an O vacancy near the interface of Al2O3 on Si(001), 5.3 Å into the amorphous Al2O3 from interface 2, the lower (001) face of Si against Al2O3, at a site bonded to 3 Al, Fermi level at the VBM of Si, against O2 molecules
functional: HISS
remark: one site in one model; not checked against measurements
formation energy (charge +1): 6.15 eV
formation energy (charge 0): 6.86 eV

bare AlN(10-10), ordered monolayer of the phosphonic acid C18H39O3P (R-PO(OH)2 → RPO3H* + H*, R = octadecyl, H* on a surface anion), 3.24 molecules per nm², 1 per cell
functional: rev-vdW-DF2
remark: this kind of calculation missed its lab check; such tilts were far too large; protons moved, so the layer isn't quite the equation's product
tilt of the tails from the surface normal: 54 degrees